Calculated properties

surface reaction CH3C(CH2)(O)C(CH2)CH2(ads) + O(ads) → CH3C(CH2)(O)C(CH)CH2(ads) + OH(ads) on Ru(10-11) / harmonic transition-state theory on rev-vdW-DF2 (remark: this method missed its lab check on barriers) / log10 of the forward rate constant in s⁻¹ at 200 °C, per site at unit coverages: -2.0 / log10 of the forward rate constant in s⁻¹ at 300 °C, per site at unit coverages: 0.6 / log10 of the forward rate constant in s⁻¹ at 400 °C, per site at unit coverages: 2.5 / log10 of the backward rate constant in site⁻¹ s⁻¹ at 300 °C and unit coverages: 2.9